r2SCAN predicts that SrCaAgMg intermetallic [#6] (superlattice period 1 + 1) has a density of states within about 0.4 eV of the Fermi level of 0.722 states/eV per atom.

PET-OMat-S (machine-learned potential) gives Y<sub>3</sub>CdN (yttrium cadmium nitride) [#123] a volume of 22.5 Å³ per atom.

SCAN gives CaZnP [C2/m] a volume of 20.9 Å³ per atom.

MACE-MPA-0 (machine-learned potential) gives AgNiIn<sub>2</sub> intermetallic [#187] a shear modulus (Hill average) of 7.89 GPa, a Young's modulus (Hill average) of 22.76 GPa, an elastic constant C11 of 67.24 GPa, an elastic constant C12 of 64.25 GPa, an elastic constant C13 of 54.66 GPa and an elastic constant C33 of 133.9 GPa.

r2SCAN predicts that ZrPdGa intermetallic [#194] has a density of states within about 0.4 eV of the Fermi level of 0.532 states/eV per atom, a shear modulus (Hill average) of 50.98 GPa, a Young's modulus (Hill average) of 136.3 GPa, an elastic constant C11 of 260.1 GPa, an elastic constant C12 of 106.1 GPa and an elastic constant C13 of 103.8 GPa.

rMS-RPBEl gives Ta<sub>2</sub>Zr<sub>2</sub>In<sub>2</sub>AlGa [#99] (superlattice period 2 + 2) a computed band gap of 0.00 eV.

LDA predicts that TiNb intermetallic [#164] (superlattice period 4 + 4) has a density of states within about 0.4 eV of the Fermi level of 1.436 states/eV per atom.

AM05 gives Sc<sub>3</sub>Ru<sub>2</sub>Co intermetallic [#123] (remark: doubtful: it includes the strain energy of another functional's geometry) a formation energy of -0.41 eV per atom.

r2SCAN gives TaFe<sub>4</sub>Zn intermetallic [#216] (remark: doubtful) an orbital moment of the most magnetic element of 0.054 μB.

PBEsol gives Co2V2Se3S3 [Pm] (1 + 1 superlattice) a formation energy of -0.69 eV per atom.

HISS predicts that Cr<sub>2</sub>Rh intermetallic [#227] has a volume of 11.8 Å³ per atom.

r2SCAN gives Au<sub>3</sub>GaSe<sub>4</sub> (gold gallium selenide) [#121] a density of states within about 0.4 eV of the Fermi level of 0.499 states/eV per atom.

r2SCAN predicts that VMoNi<sub>4</sub> intermetallic [#47] (superlattice period 1 + 1) has a volume of 11.6 Å³ per atom.

PBEsol predicts that BaSrMg<sub>6</sub>Ag<sub>4</sub> intermetallic [#47] (superlattice period 1 + 1) has a formation energy of -0.20 eV per atom.

r2SCAN predicts that a 2D form of scandium(III) selenide has an electron affinity of 4.84 eV.

PBEsol+D3(BJ) predicts that 2H-germanium carbide has an elastic constant C44 of 117.0 GPa, a Poisson's ratio (Hill average) of 0.172, a Vickers hardness (empirical estimate) of 22.27 GPa, a longitudinal speed of sound in a polycrystal of 7.939 km/s, a transverse speed of sound in a polycrystal of 4.996 km/s and an elastic Debye temperature of 717.3 K.

PBEsol gives Ta<sub>2</sub>Pd intermetallic [#140] a density of states within about 0.4 eV of the Fermi level of 0.865 states/eV per atom.

MS-PBEl gives Li<sub>4</sub>Ag intermetallic [#87] a density of states within about 0.4 eV of the Fermi level of 0.375 states/eV per atom.

rVV10 predicts that niobium diphosphide [#12] (remark: doubtful: it includes the strain energy of another functional's geometry) has a formation energy of -0.64 eV per atom.

OFR2 predicts that HfMn<sub>2</sub>As<sub>2</sub> (hafnium manganese arsenide) [#139] (remark: doubtful: it includes the strain energy of another functional's geometry) has a formation energy of -0.26 eV per atom.

LDA predicts that Ti<sub>4</sub>Fe<sub>2</sub>IrRh intermetallic [#123] (superlattice period 1 + 1) has a density of states within about 0.4 eV of the Fermi level of 0.893 states/eV per atom, a spin polarisation near the Fermi level of 24.60 % and a largest spin moment on one atom of 0.912 μB.

OFR2 gives CuRu<sub>4</sub> intermetallic [#12] a density of states within about 0.4 eV of the Fermi level of 1.035 states/eV per atom.

PBEsol predicts that Ti<sub>8</sub>CoIr intermetallic [#11] (superlattice period 2 + 2) has a density of states within about 0.4 eV of the Fermi level of 1.264 states/eV per atom.

r2SCAN predicts that Ta<sub>2</sub>Nb<sub>5</sub>V<sub>5</sub> intermetallic [#10] (superlattice period 1 + 1) has a mean distance from V to its 8 nearest neighbours of 2.754 Å and a mean distance from Nb to its 8 nearest neighbours of 2.762 Å.